formula, symmetry, theory, average volume per atom [A^3/atom]
HfZrNi2Sn2, R3m, PBE, 19.2